First-principles data

Compound, Space group, System, Functional, Remark, Result
"breakup of surface-bound CH₃O into surface-bound HCHO and H fragments on (021)-oriented, Si-terminated C49 TiSi₂ (crystal axes chosen so that a < c < b)", -, -, harmonic transition-state theory on rev-vdW-DF2, this method missed its lab check on barriers; the surface itself rearranges, "300 °C reverse rate constant per site at unit coverages, log10(k/s⁻¹) 2.2"
carbon at the coincidence interface joining Ru(0001) to β-Si₃N₄(0001), -, "one impurity atom per 1.58 nm², near-coincidence match of 25:3 surface cells, in-plane rotation 30°, misfit accommodated by straining Si₃N₄ 2.6% and 2.6%", r²SCAN, "not checked against measurements; an idealized interface, with no sites tried inside the Si3N4", surface segregation energy of an interstitial solute from bulk Ru onto the Ru fracture surface (< 0 when bound) -1.79 eV
the gas-phase reaction PtMe2(tmeda) → PtMe(tmeda) + Me, -, tmeda: tetramethylethylenediamine, r2SCAN-D4//PBE0-D3(BJ), not checked against measurements, bond strength as the dissociation enthalpy at T = 298 K 293.1 kJ/mol
4H-silicon carbide, -, "Ti_Si–V_C center, 4H polytype, charge -1, spin 1/2, on the hexagonal site of C and the quasi-cubic site of Si, about Cs symmetry, nucleus: Si with 3 C at 1.89 to 1.92 Å, 2.75 Å from the atom with the most spin, mean of 2 alike", HSE, the isotropic part lacks core polarization, isotropic ²⁹Si hyperfine parameter A_iso -150 MHz; ²⁹Si anisotropic HFCC A_aniso (A∥ = A_iso + 2A_aniso) -19.5 MHz
amorphous InGaZnO4, -, metal with a share of the trapped electrons at an O vacancy (charge 0), r²SCAN, "such values missed their lab check, which had only other elements; a learned potential made the glass; some sites may ionize in a larger cell; some sites include a lasting rearrangement of the glass", "absolute value of C_Q(¹¹⁵In), averaged over 50 In-occupied sites 247 MHz; magnitude of the ¹¹⁵In NQCC C_Q, lowest of 50 In-occupied sites 72 MHz; ¹¹⁵In nuclear quadrupole coupling constant C_Q (absolute value, maximum over 50 indium sites) 588 MHz; 1σ spread in the magnitude of C_Q(¹¹⁵In) across 50 In sites 99 MHz; ¹¹⁵In C_Q magnitude (mean of the 12 sites with 3 O neighbors) 289 MHz; ¹¹⁵In C_Q magnitude (mean of the 29 sites with 4 O neighbors) 229 MHz"
product complex of the gas-phase silylation WH2Cp2 + SiH4 → WH2(SiH3)Cp + CpH, -, total electron spin 0, PBE0-D3(BJ)//ωB97X-D3(BJ), not checked against measurements; strong spin-orbit coupling is left out, H − H(separated reactants) at 298 K -21.1 kJ/mol
Al₀.₇₅Sc₀.₂₅N in the zinc blende structure with magnesium occupying 18.8% of the cation sites and compensating vacancies at 6.25% of the nitrogen sites, -, "unstressed, disorder represented by a single Al₂₇Sc₁₂Mg₉N₄₅ quasirandom cell", r²SCAN, not checked against measurements, relative energy (wurtzite phase = 0) 126.7 meV per formula unit
Pt in place of one Mo atom 4.4 Å below the Mo(110) surface, -, -, BEEF-vdW on rescaled rev-vdW-DF2 geometries, the same calculation in rev-vdW-DF2 missed its lab check on pure metals, substitution energy of Pt for Mo relative to bulk Pt and bulk Mo 0.39 eV
CH₃C(CH₂)NCHCNC* → CH₃C(CH₂)NCHC* + CN* reaction on nickel-terminated δ-Ni₂Si(100) (axes b < a < c), -, -, optB88-vdW//rev-vdW-DF2, not checked against measurements; the surface itself rearranges, Δ_rE for separately adsorbed species -0.48 eV
amorphous Si₃N₄ surface with 4.3 F/nm² and 4.3 NH/nm², -, "etch step (*N)SiF3 + HF(g) + NH3(g) → *NH + NH3(g) + SiF4(g) (HF breaking the last Si-N back bond, with NH3 as the proton's relay; once the site has reacted with 2 HF), four-coordinate Si site, Si-F = 1.57/1.58/1.58 Å and Si-N = 1.67 Å in the initial state, 1.67 Å bond dissociates, 1.16 nm² periodic cell", RPBE//r2SCAN+rVV10, "r2SCAN+rVV10 missed its lab check on barriers; its edge-sharing tetrahedra may be unusually reactive; one patch of a glass that a learned potential made; one site of one small amorphous model; the surface is metastable, as it has a lower form", "ΔE‡ relative to the adsorbed reactants 0.89 eV; E(TS) − E(separated reactants) 0.29 eV; backward activation energy E_a,b (adsorbed products as reference) 1.05 eV; overall activation energy (maximum energy rise from any state to any later state, desorption included) 0.89 eV"
RuCp adsorbed on Ru(0001), -, -, rev-vdW-DF2, -, total net Bader charge summed over the adsorbate atoms 0.12 e; work function change upon adsorption at one adsorbate per 1.02 nm² -0.83 eV; highest unscaled harmonic adsorbate frequency ω_max 3163 1/cm
wurtzite AlN, P63mc, "C on Al's site, charge +2, spin 1/2, about Cs symmetry, nucleus: Al with 4 N at 1.87 to 1.90 Å, 1.9 Å from the atom with the most spin", PBEsol on HSE06 geometries, -, ²⁷Al quadrupolar coupling constant 4.81 MHz; N↑ − N↓ in the atom's Voronoi cell 0.003 electrons
removal of one neutral iodine atom from gaseous CuI₂⁻ to leave CuI⁻, -, -, ωB97M-V//ωB97X-D3(BJ), not checked against measurements; the double hybrid and the other functionals disagree, ΔE_diss(0 K) 4.32 eV
amorphous Al₂O₃ with 7.2 OH/nm², -, "reaction O-H* + MoCl5 → O-MoCl4* + HCl at a full inhibitor layer of benzotriazole (bound by benzotriazole + OH* → C6H4N3* + H2O; 3.6 per nm²), less one molecule per cell,, 1.11 nm² periodic slab model", optB88-vdW//r2SCAN+rVV10, "not checked against measurements; from a constrained structure, not a true saddle; one patch of a glass that a learned potential made; the slab has a lower form; the true top may be higher", "apparent barrier (transition state vs. separated reactants) -0.55 eV; transition-state energy relative to the adsorbed state 1.08 eV; inhibitor-induced shift in transition-state energy (inhibited minus uninhibited surface, each at its best site) 0.67 eV"
WC (tungsten carbide), P6̄m2, "Li diffusion via vacancies, substitutional on the W site, paired with V_W", optB86b-vdW on r2SCAN geometries, not checked against measurements, solute–vacancy binding enthalpy at 0 K (positive when the pair is bound) 0.52 eV
HCl on an initially clean (100) surface of ZrN, -, "coverage 0.73 per nm², reacted: split into Cl (on Zr) and H (on Zr), 1 Cl-H bond opened", r2SCAN+rVV10, the program warned about an electronic state, "Bader charge of the adsorbate, summed over its original atoms -1.37 e; work function shift upon adsorption 1.16 eV"
amorphous In-Ga-Zn-O (In:Ga:Zn = 5:1:6), -, "O atom (bonded to 2 In and 2 Zn; 3.17 Å from the defect) at an O vacancy holding one H (charge +1; as H on metal; the missing O was bonded to 2 In and 2 Zn; nearest metals Zn at 2.2 Å, In at 2.2 Å, Zn at 2.6 Å, Zn at 2.6 Å and In at 2.7 Å)", HSE06 on r2SCAN geometries, such values missed their lab check; a learned potential made the glass, C_Q(¹⁷O) 3.35 MHz
amorphous In-Ga-Zn-O (In:Ga:Zn = 4:1:1), -, "In atom (bonded to 5 O; 3.87 Å from the defect) (the lower in shift of 2 such) at an O vacancy (charge 0; the missing O was bonded to 1 In and 2 Ga; nearest metals Ga at 1.4 Å, In at 1.9 Å, Ga at 2.0 Å, In at 3.5 Å and In at 3.6 Å)", r²SCAN, not checked against measurements; a learned potential made the glass; with the core hole its sign may differ, initial-state In 1s core-level binding energy shift relative to the In average in the defect-free film -0.03 eV; defect-induced initial-state shift in the In 1s binding energy of the same atom 0.00 eV
"Hf₀.₅Zr₀.₅O₂, o-phase, Pbca, antipolar", -, "in-plane lattice fixed to the polar phase's (111) plane at +3% biaxial strain, most stable orientation of this phase, one Hf₁₆Zr₁₆O₆₄ special quasirandom structure", r²SCAN, not checked against measurements, relative energy (polar Pca2_1 film = 0) 8.8 meV per formula unit
amorphous SiO2 with 4.1 OH per nm², -, "reaction [C2H2N3]* + Hf(NMe2)4 → NMe2* + [C2H2N3]Hf(NMe2)3 (Hf(NMe2)4 = tetrakis(dimethylamido)hafnium) at a full inhibitor layer of 1,2,4-triazole (bound by triazole + OH* → C2H2N3* + H2O; 3.4 per nm²), 1.45 nm² cell, gas at 10 Pa", transition-state theory on HSE06-D3(BJ)//r2SCAN+rVV10, "not checked against measurements; from a constrained structure, not a true saddle; one patch of a glass that a learned potential made; the slab has a lower form; with estimated vibrations", "base-10 logarithm of the per-site net rate in s⁻¹ at 150 °C, assuming no competing reactions -4.9; base-10 logarithm of the per-site net rate in s⁻¹ at 250 °C, assuming no competing reactions -4.9; base-10 logarithm of the per-site net rate in s⁻¹ at 350 °C, assuming no competing reactions -4.9"
H adatom on a freestanding 2H-WTe₂ monolayer, -, -, r2SCAN+rVV10, the same atoms are lower as another defect; not checked against measurements, "E_f(q = 0), H₂ gas reference 1.71 eV"
extra tin atom in sp² amorphous BN, -, average of the lowest-energy sites of the cells, r²SCAN, not checked against measurements; the glass is a bond-switching model; charge or spin leaves the guest in some cells, charge-state transition level (+2/+1) referenced to the VBM 1.15 eV
reaction Ir(C2H4)2(acac)(g) + 35/4 O2(g) → Ir(s) + 7 CO2(g) + 2 CO(g) + 4 H2(g) + 7/2 H2O(g), -, acac: acetylacetonate, RPBE//rev-vdW-DF2, "this method missed its lab check, putting depositions too far uphill", "electronic energy change of the reaction, ΔE -33.42 eV; reaction free energy at 200 °C with each gas at 1 bar -38.20 eV; reaction free energy at 300 °C with each gas at 1 bar -39.06 eV; reaction free energy at 400 °C with each gas at 1 bar -39.93 eV"
amorphous In-Ga-Zn-O (In:Ga:Zn = 1:2:1), -, "O atom (neighbours Ga at 1.87 Å (which has 4 O), In at 2.05 Å (4 O), In at 2.22 Å (6 O); 2.31 Å from the defect) at an O vacancy holding one H (charge +1; as H on metal; the missing O was bonded to 3 In and 1 Ga; nearest metals In at 1.9 Å, In at 2.5 Å, In at 2.6 Å, Ga at 2.7 Å and Zn at 3.0 Å)", LAK on r2SCAN geometries, such values missed their lab check; a learned potential made the glass; includes a lasting rearrangement of the glass, C_Q(¹⁷O) 6.21 MHz; quadrupole asymmetry parameter η 0.25
isolated Cl⁰–Zn⁰ atom pair, -, "lowest state found, referenced to the free atoms", scalar-relativistic LDA, not checked against measurements, two-body interaction energy at 1.8 Å separation -1.660 eV; two-body interaction energy at 2 Å separation -2.566 eV
amorphous In-Ga-Zn-O (In:Ga:Zn = 1:1:2), -, "O atom (bonded to 2 Ga and 1 Zn; 3.88 Å from the defect) at an O vacancy holding two H (charge 0; as two H on metals; the missing O was bonded to 2 In and 2 Zn; nearest metals Zn at 1.8 Å, In at 2.2 Å, In at 2.4 Å, Zn at 3.0 Å and Ga at 3.4 Å)", r²SCAN, not checked against measurements; a learned potential made the glass; with the core hole its sign may differ, initial-state O 1s core-level binding energy shift relative to the O average in the defect-free film -0.19 eV; defect-induced initial-state shift in the O 1s binding energy of the same atom 0.05 eV
the gas-phase reaction Mo(N(CH3)2)4 + cyclo[CH2SiH2CH2SiH2] → Mo(CH2SiH2CH2SiH2N(CH3)2)(N(CH3)2)3, -, second reactant: a molecular model of a carbosilane ring of two Si; surface modeled: a low-k organosilicate, PBE0-D3(BJ)//ωB97X-D3(BJ), "not checked against measurements; another of the model's groups binds in the highest saddle, which may lie too low", enthalpy barrier at 298 K with respect to the free reactants on the singlet potential energy surface 54.6 kJ/mol
second intermediate in the aqueous cleavage of the Si-O bond of SiF3-OH by acid hydrolysis with H3O⁺, -, "3 further explicit waters, etchant at 1 mol/L, associative path; at this point: adduct", ωB97M-V/SMD//B3LYP-D4, -, Si-O WBO (bond to leaving group) 0.41; q_IAO(central Si) 2.06 e; IAO charge on the leaving O -0.70 e
gas-phase dissociative ionization e⁻ + WO2(NEtMe)2 → WO(NEtMe)2⁺ + O + 2 e⁻, -, -, PBE0-D3(BJ)//ωB97X-D3(BJ), not checked against measurements, thermodynamic energy threshold E_thr at 0 K 13.25 eV
"hydroxylated monoclinic HfO2(-111), with 2.3 terminal OH and 2.3 bridging OH per nm², after adsorbing 6.1 HCl per nm²", -, 1.31 nm² cell, r2SCAN+rVV10, -, mean atoms-in-molecules (AIM) charge by Bader partitioning for added Cl with Hf coordination number 1 -0.70 e; average Cl–Hf bond length of added Cl bonded to 1 Hf 2.564 angstrom
amorphous In-Ga-Zn-O (In:Ga:Zn = 2:2:1), -, "In atom (bonded to 5 O at 2.05 to 2.25 Å), quenched sample no. 6, free of defects", HSE06 on r2SCAN geometries, "such values missed their lab check, which had only other elements; a learned potential made the glass", ¹¹⁵In NMR quadrupolar coupling parameter C_Q 423 MHz
amorphous In-Ga-Zn-O (In:Ga:Zn = 4:2:3), -, "O atom (bonded to 2 In, 1 Ga and 1 Zn; 2.28 Å from the defect) at an O vacancy (charge 0; the missing O was bonded to 2 In and 2 Ga; nearest metals Ga at 1.5 Å, Ga at 1.9 Å, In at 2.4 Å, In at 2.5 Å and Zn at 3.5 Å)", HSE06 on r2SCAN geometries, such values missed their lab check; a learned potential made the glass; it may ionize in a larger cell, C_Q(¹⁷O) 2.12 MHz